Simulation summary

180° domain wall on the (101̄0) plane in wurtzite AlN, the zigzag inversion boundary IDB*, at +2% biaxial strain across the polar axis | r2SCAN+rVV10 (remark: this method missed its lab check) | expansion across the wall 3 pm
the 180° domain wall on (31-40) in wurtzite ZnO, an IDB* with a kink every 3½ cells, whose step moves those kinks, at +5% biaxial strain across the polar axis | r2SCAN+rVV10 (remark: this method missed its lab check) | expansion across the wall 4 pm